## 2H-niobium ditelluride
r2SCAN+rVV10 results
ρ: 7.02 g/cm^3
ΔE vs. competing phases: -48 meV per atom
E_coh: 4.47 eV/atom
density of states at the Fermi energy: 0.47 per eV per atom
experimental value: NbTe2 (C2/m): density 7.62 g/cm³

## layered alpha-lithium aluminum oxide
time-dependent LDA results
main EELS peak energy (TDDFT): 23.9 eV